First-principles data

1. aqueous cleavage of the Si-O bond of Si(OSiH3)2(CH3)-OSiH3 (a cluster model of a low-k organosilicate) by water (helped by F⁻), 3 additional explicit water molecules, 1 M etchant, associative mechanism: ωB97M-V/C-PCM//B3LYP-D4 (remark: this method missed its lab check) log10 of the Eyring rate per bond in s⁻¹ (25 °C, 1 mol/L of etchant) -2.8